PBE gives ScLiF₄ in #166 a density of 3.080 g/cm³, a mean distance to the nearest neighbour of 2.124 Å, a lattice constant a of 3.723 Å, a lattice constant c of 17.23 Å and a mean distance from the Li site to its 8 nearest neighbours of 2.328 Å.
LDA (VWN) predicts that Ba₂RuNbO₆ in #123 (+3% isotropic strain within the (001) plane) has a magnetic moment of 0.1 μB per atom.
PBEsol gives CoNiSn₈ in #21 a formation energy of -0.1 eV per atom.
PBEsol gives LiCaSb in #129 (+2% isotropic strain within the (001) plane) a volume of 25 Å³ per atom.
PBE predicts that Li₂VCo₃O₈ in #160 has a calculated band gap of 0.3 eV.
PBE predicts that hafnium orthosilicate in #65 (-1.2% isotropic strain within the (001) plane) has a lowest optical phonon at the zone centre (negative if imaginary) of 134.5 cm⁻¹.
LDA gives ordered Sn₀.₃₇₅Si₀.₆₂₅ in #160 (-1% isotropic strain within the (0001) plane) (remark: doubtful) a density of states within about 0.2 eV of the Fermi level of 0.024 states/eV per atom.
r2SCAN predicts that 4H-germanium in #194 (sheared by +3.6% between the [11̄00] and [112̄0] axes) has an energy relative to the unstrained cell of 5.261 meV/atom and a shear stress of 2.049 GPa.
PBEsol gives TeSe₅ in #1 (uniaxially strained by -3% along [001], zero transverse strain) a lowest optical phonon at the zone centre (negative if imaginary) of 58.75 cm⁻¹.
PBEsol predicts that Nb2O5 in Pmm2 (-1.6% biaxial strain in the (010) plane) has a longest distance from O to its first shell of neighbours of 2.127 Å and a strain normal to the (010) plane of 1.056 %.
PBE gives Mn₃Ni₉Ga₄ in #123 a magnetic moment of 0.8 μB per atom.
PET-OMat-S (machine-learned potential) gives Bi₂RuFeO₆ in #146 (-0.5% isotropic strain within the (0001) plane) a volume of 13 Å³ per atom.
PBEsol predicts that Au₄Ag₅Sn₃ in #156 has a volume of 19 Å³ per atom.
PBE predicts that ordered PbS₀.₂Te₀.₈ in #139 has a formation energy of -0.4 eV per atom.
PBEsol gives Sr2HfSnO6 in I4/m (remark: doubtful) a hole mass (harmonic mean over directions) of 2.215 m_e.
PBEsol predicts that MgNiFe4O8 in R3m (-0.8% biaxial strain in the (0001) plane) (remark: not the ground state; doubtful: the cells may be in different spin or electronic states, so their differences needn't come from the stated change) has a density of states within about 0.4 eV of the Fermi level of 0.779 states/eV per atom, a spin polarisation near the Fermi level of -61.33 %, a largest spin moment on one atom of 3.456 μB, an energy relative to the unstrained cell of 27.40 meV/atom and a mean in-plane stress, positive in tension of -2.516 GPa.